When LiLaYC3O9F (P3m1) is calculated with SevenNet-l3i5 (machine-learned potential), the volume is 11.5 Å³ per atom.